First-principles data

r²SCAN gives tetragonal trilithium vanadate (#139) a formation energy of -2.4 eV/atom. HSE03 predicts that trigonal Al₇InAs₈ (#164) has a calculated band gap of 0.0 eV.